clean (110) surface of tungsten, MoOCl4 adsorbed on a full inhibitor layer of aniline (bound by aniline → C6H6N* + ½ H2; 2.7 per nm²), 1.48 nm² cell; transition-state theory on rev-vdW-DF2//r²SCAN+rVV10 (remark: not checked against measurements; the inhibitors move aside, over an unknown barrier; with estimated vibrations); Arrhenius activation energy of molecular desorption (400 °C) 2.67 eV; log10 of the rate constant of molecular desorption in s⁻¹ (250 °C) -7.8; log10 of the rate constant of molecular desorption in s⁻¹ (400 °C) -2.0; log10 of the rate constant of molecular desorption in s⁻¹ (550 °C) 1.6